compound	space group	case	method	remark	result
bare Cu(111) versus methylated amorphous SiO2 (a model of SiOCH), with 2.8 Si-CH3 and 1.4 OH per nm²	-	initial uptake of bis(cyclopentadienyl)ruthenium after the inhibitor aniline (100 Pa; a layer with a one-molecule gap in each cell wherever it stays), precursor at 10 Pa	transition-state theory on rev-vdW-DF2//r²SCAN+rVV10 (no better than guessing on published processes)	this method missed its lab check on sticking probabilities; first steps on ideal surfaces, not a film's selectivity; one patch of a glass that a learned potential made; the slab may have a lower form; this approach missed its lab check on selectivity; uptake on Cu(111) is rough; uptake on SiOCH is rough	orders of magnitude by which uptake on Cu(111) is faster than on SiOCH at 150 °C 14.1; orders of magnitude by which uptake on Cu(111) is faster than on SiOCH at 250 °C 10.6; orders of magnitude by which uptake on Cu(111) is faster than on SiOCH at 350 °C 8.5
reaction of adsorbed cyclo[C(CC)CHCHC(CH2)CHCH] with adsorbed O to adsorbed cyclo[C(CC)CHCHC(CH)CHCH] and OH on Ru(0001)	-	-	harmonic transition-state theory on rev-vdW-DF2	this method missed its lab check on barriers	log10 of the forward rate constant in site⁻¹ s⁻¹ at 200 °C and unit coverages -2.9; log10 of the forward rate constant in site⁻¹ s⁻¹ at 300 °C and unit coverages -0.1; log10 of the forward rate constant in site⁻¹ s⁻¹ at 400 °C and unit coverages 1.9; lg(k_rev/s⁻¹) at 300 °C, site-normalised, unit coverages 5.9
SiMe3Cl adsorbed on Si(100)-(2×1), with one F on each dimer atom	-	coverage 0.85 per nm², intact	r²SCAN+rVV10	-	E_def,surf 0.11 eV; adsorbate distortion energy 0.03 eV; interaction energy of adsorbate and substrate frozen in their adsorbed geometries -0.66 eV; nonlocal dispersion component of E_ads -0.35 eV
Si-N cleavage reaction in the SiN_x wet etch by aqueous HF (model cluster Si(OH)3-N(SiH3)2)	-	3 further explicit waters, etchant at 1 mol/L, associative path	ωB97M-V/C-PCM//B3LYP-D4	this method missed its lab check; ωB97M-V's Si-N barriers are far below those from measured etch rates	effective activation Gibbs energy at 25 °C (maximum rise above the lowest preceding minimum, reactants included) 76.0 kJ mol⁻¹; log10(k_Eyring/s⁻¹) per bond at 25 °C with 1 mol/L etchant -0.5
a shorted capacitor of tetragonal (P4mm) PbTiO3 (001) between RuO2-ended SrRuO3(001) electrodes	-	25 cation planes thick, ending in PbO, cubic perovskite SrRuO3 strained to fit the film, abrupt single-domain model	r²SCAN+rVV10	not checked against measurements	lower principal value of the electrode's lattice-mismatch strain when fitted to the film (positive if stretched) -1.0 %; maximum principal strain of the electrode matched to the film (tensile positive) -1.0 %
reaction [Mn(HO2)(H2O)5]²⁺ ⇌ [Mn(O2)(H2O)4]⁺ + H2O + H⁺ in aqueous solution	-	ligand, in any protonation state: peroxide	ωB97M-V/SMD//B3LYP-D4 with 12 explicit outer waters	this method missed its lab check; the method's mean absolute error on like measurements is 1.6 log units; spin-contaminated	ionisation constant pKa at 25 °C 1.9; standard reaction free energy ΔG° at 25 °C 11.0 kJ mol⁻¹
TaN	P-6m2, #187	WC-type structure, in compression along [10-10], other stresses relaxed	r2SCAN	-	Ta-N bond length (most elongated or least shortened bond) under a compressive strain of 20% 2.320 angstrom
pristine W(110)	-	ordered monolayer of the phosphonic acid C6H6F9O3P (R-PO(OH)2 → RPO3H* + ½ H2, R = 1H,1H,2H,2H-perfluorohexyl), 2.83 molecules per nm², 1 per cell	rev-vdW-DF2	this kind of calculation missed its lab check; such changes were mostly too negative	work-function modification Δϕ due to the coating -1.73 eV
amorphous Al2O3 with 7.2 OH per nm²	-	reaction O-H* + Mo(MeCp)(CO)2(NO) → O-Mo(CO)2(NO)* + MeCpH (Mo(MeCp)(CO)2(NO) = dicarbonyl(methylcyclopentadienyl)(nitrosyl)molybdenum) at a full inhibitor layer of aniline (bound by aniline + OH* → C6H6N* + H2O; 4.5 per nm²), 1.11 nm² cell, gas at 10 Pa	transition-state theory on r²SCAN+rVV10	not checked against measurements; from a constrained structure, not a true saddle; one patch of a glass that a learned potential made; the slab has a lower form; with estimated vibrations	log10 of the attempt frequency for reaction from the adsorbed state in s⁻¹ at 250 °C 11.7; common logarithm of the forward reaction rate coefficient (per second, from the adsorbed state) at 250 °C -60.2
gas-phase reaction Pt(allyl)2 → Pt(allyl) + allyl	-	-	a collision-limit estimate on CCSD(T)//PBE0-D3(BJ)	not checked against measurements; the program warned about an electronic state	upper-bound log10 k(p→∞) at 200 °C, with k in s⁻¹ -22.9; upper-bound log10 k(p→∞) at 300 °C, with k in s⁻¹ -15.2; upper-bound log10 k(p→∞) at 400 °C, with k in s⁻¹ -9.9
α-cristobalite SiO2(101) surface with 4.9 single silanol groups per nm²	-	band of the Hf-O stretch of OH bonded to Hf (the 3rd highest in wavenumber of 3 such; 2 modes per cell) at the reacting site before the step Hf-O-H* + ZrCl4 → Hf-O-ZrCl3* + HCl (earlier: HfCl4 binds at O-H and loses Cl as HCl, then H2O replaces the grafted group's Cl with OH, releasing HCl (three times)), 1.6 nm² cell	PBEsol	not checked against measurements; rough, from few k-points	absolute IR intensity A per cell (E ∥ surface, both directions summed) 400 km/mol
gas-phase reaction HfI4 + SiH3OSiOSiH3 → Hf(SiI(OSiH3)2)I3	-	second reactant: a molecular model of a twofold Si, which is a silylene; surface modeled: silica	PW6B95-D3(BJ) on a saddle from the learned potential OrbMol-v2	not checked against measurements; DFT didn't confirm this saddle	relative electronic energy ΔE of the singlet TS (separated reactants as zero) -87.8 kJ mol⁻¹
ZrCuSn	Pnma	r2SCAN structure, axes b < a < c	HSE06 + Boltzmann transport with a constant relaxation time	the same calculation in r2SCAN missed its lab check on Hall coefficients for a constant mean free path; so anisotropic that a polycrystal's value can lie far from the mean	ordinary Hall effect (OHE) coefficient in a weak a-axis magnetic field at 295 K (negative for electrons) 17.9 ×10⁻¹⁰ m³/C; initial slope dρ_H/dB of the ordinary Hall resistivity for B ∥ b at 295 K (negative if electron-like) 4.21 ×10⁻¹⁰ m³/C; 295 K low-field ordinary Hall coefficient (B along c, electrons negative, holes positive) -0.559 ×10⁻¹⁰ m³/C; direction-averaged ordinary low-field Hall coefficient R_H at 295 K (negative for electrons) 7.20 ×10⁻¹⁰ m³/C
pristine Mo(110)	-	C atom (in C4H10AlO; bonded to 3 H and Al) of reacted AlMe2(OiPr) (split into C4H10AlO (on Mo) and CH3 (on Mo)), coverage 0.89 per nm²	r²SCAN ΔSCF on r²SCAN+rVV10 geometries	not checked against measurements; other products may be lower; the hole is probably overscreened in this small cell; a charge-transfer final state, so the main line may lie higher	binding-energy shift of the C 1s photoelectron peak, vacuum-referenced by adding the adsorbate-free surface's work function, relative to C attached to 3 H and one Al in gas-phase Me2AlOiPr -1.23 eV; final-state (screening) part of the C 1s shift (relative to C bonded to 3 H and Al in gaseous AlMe2(OiPr), after adding the adsorbate-free surface's work function) -2.01 eV
SiC	F-43m, #216	lattice C atom given an initial recoil energy, bonded to 4 Si, 184-atom cell at 0 K, kicked about 3° off [110], 33° from pointing at a bonded neighbour, on a line that passes 0.2 Å from the C atom 3.1 Å ahead, one trajectory after a recoil of 24.8 eV	r²SCAN molecular dynamics	-	instantaneous KE of the primary recoil (t = 23.71 fs) 3.39 eV; instantaneous KE of the primary recoil (t = 35.97 fs) 2.49 eV; instantaneous KE of the primary recoil (t = 54.97 fs) 0.94 eV; instantaneous KE of the primary recoil (t = 81.02 fs) 0.96 eV; instantaneous KE of the primary recoil (t = 121.04 fs) 1.18 eV; instantaneous KE of the primary recoil (t = 181.61 fs) 1.00 eV
reaction NiCp(NO)(g) + 2 Al(CH3)3(g) → NiAl(s) + Al(CH3)2Cp(g) + HCN(g) + CO(g) + 3/2 H2(g) + 2 CH4(g)	-	-	ωB97M(2) with measured sublimation enthalpies and rev-vdW-DF2's formation energy of the solid	the same calculation in ωB97M-V missed its lab check	reaction enthalpy ΔH at T = 298 K -1.71 eV